BaSe₂S (space group P4̄2₁m) / DFT-r2SCAN / unit cell dimension a: 7.198 Å / unit-cell parameter c: 4.347 Å
NiCN2 (space group Cmcm), As substituting for N, 1 in 16 / PBEsol+DMFT / maximum PM-phase persistent d-shell moment: 1.729 Bohr magnetons / largest instantaneous d-shell magnetic moment: 1.813 Bohr magnetons
Ba₃Se₂Po (space group P3̄m1), (112̄0) surface plane, 9.5 Å thick layer / PET-MAD-S 1.6 (machine-learned potential) / γ_surf: 0.60 J/m^2
NbIr (space group P4/mmm), (101) surface, 11.4 Å film / DFT-r2SCAN (remark: doubtful: the cells may differ in a second way, such as a distortion that only some of them made, so their differences needn't come from the stated change) / γ_surf: 2.28 J/m^2